First-principles data

## copper(II) diphosphate (Imm2)
r²SCAN results
total magnetic moment per atom: 0.00 Bohr magnetons per atom

## LaCdTl (P63mc)
GGA-PBE results
total magnetic moment per atom: 0.00 Bohr magnetons per atom

## Gd2MgTe4 (Imma)
r²SCAN results
remark: the magnetic order is undecided
total magnetic moment per atom: 0.00 Bohr magnetons per atom

## NbVCl6 (R3)
r2SCAN+U+rVV10 results
total magnetic moment per atom: 0.00 Bohr magnetons per atom

## CuMn5O8 (I-4m2)
r²SCAN results
total magnetic moment per atom: 0.71 Bohr magnetons per atom

## BaBi2S4 (Cmc21)
GGA-PBE results
total magnetic moment per atom: 0.00 Bohr magnetons per atom

## magnesium silicon arsenide (P21)
r²SCAN results
total magnetic moment per atom: 0.00 Bohr magnetons per atom

## Eu2Ir2AsP (Pmc21)
r²SCAN results
total magnetic moment per atom: 2.23 Bohr magnetons per atom